Computed values

formula  symmetry  system  theory  mean atomic volume [Å3/atom]
half-Heusler HfPtGe  #216  biaxially strained by -1% in the (110) plane  MACE-MPA-0 (machine-learned potential)  19.4